Computed values

At the r2SCAN level, TbCl2F (C2/c) (for T = 300 K) shows a frequency below which heat is carried in 100 nm grains (50%) of 62 cm-1 and a frequency below which heat is carried in 100 nm grains (90%) of 199 cm-1.
According to r2SCAN+U, beta-MnTe2O5 (for T = 300 K) has a frequency below which heat is carried in 100 nm grains (50%) of 46 cm-1 and a frequency below which heat is carried in 100 nm grains (90%) of 190 cm-1.
At the r2SCAN+U level, MnSiF6 (R-3) (for T = 300 K) shows a frequency below which heat is carried in 100 nm grains (50%) of 58 cm-1 and a frequency below which heat is carried in 100 nm grains (90%) of 263 cm-1.
At the r2SCAN+rVV10 level, BaSr2As2 (P-3m1) (for T = 300 K) shows a frequency below which heat is carried in 100 nm grains (50%) of 50 cm-1 and a frequency below which heat is carried in 100 nm grains (90%) of 136 cm-1.
At the r2SCAN+rVV10 level, InAlTe3 (Cc) (for T = 600 K) shows a frequency below which heat is carried in 100 nm grains (50%) of 29 cm-1 and a frequency below which heat is carried in 100 nm grains (90%) of 62 cm-1.
According to r2SCAN, KHoW2O8 (C2/c) (for T = 300 K) has a frequency below which heat is carried in 100 nm grains (50%) of 64 cm-1 and a frequency below which heat is carried in 100 nm grains (90%) of 350 cm-1.
At the r2SCAN+U level, Bi2NiGaO6 (R3) (for T = 300 K) shows a frequency below which heat is carried in 100 nm grains (50%) of 54 cm-1 and a frequency below which heat is carried in 100 nm grains (90%) of 189 cm-1.
According to r2SCAN, InB4O7 (Pmn2_1) (for T = 300 K) has a frequency below which heat is carried in 100 nm grains (50%) of 278 cm-1 and a frequency below which heat is carried in 100 nm grains (90%) of 570 cm-1.
According to r2SCAN, Mg(IO3)2 (P2_1) (for T = 300 K) has a frequency below which heat is carried in 100 nm grains (50%) of 52 cm-1 and a frequency below which heat is carried in 100 nm grains (90%) of 134 cm-1.
At the r2SCAN level, zinc-blende BePo (F-43m) (at 300 K) shows a frequency below which heat is carried in 100 nm grains (50%) of 69 cm-1 and a frequency below which heat is carried in 100 nm grains (90%) of 100 cm-1.
At the r2SCAN+rVV10 level, AgIn3Sb2Te2 (P-4m2) (for T = 600 K) shows a frequency below which heat is carried in 100 nm grains (50%) of 37 cm-1 and a frequency below which heat is carried in 100 nm grains (90%) of 78 cm-1.
According to r2SCAN, SrYCuS3 (Pnma) (at 600 K) has a frequency below which heat is carried in 100 nm grains (50%) of 61 cm-1 and a frequency below which heat is carried in 100 nm grains (90%) of 150 cm-1.
According to r2SCAN, CaBiO3 (R3) (for T = 600 K) has a frequency below which heat is carried in 100 nm grains (50%) of 45 cm-1 and a frequency below which heat is carried in 100 nm grains (90%) of 190 cm-1.
According to r2SCAN, La2GeO4(CO3) (P-1) (for T = 600 K) has a frequency below which heat is carried in 100 nm grains (50%) of 59 cm-1 and a frequency below which heat is carried in 100 nm grains (90%) of 334 cm-1.
According to r2SCAN, MoSI (F-43m) (at 300 K) has a frequency below which heat is carried in 100 nm grains (50%) of 54 cm-1 and a frequency below which heat is carried in 100 nm grains (90%) of 92 cm-1.
At the r2SCAN level, Na3AuS2 (R-3c) (for T = 300 K) shows a frequency below which heat is carried in 100 nm grains (50%) of 42 cm-1 and a frequency below which heat is carried in 100 nm grains (90%) of 140 cm-1.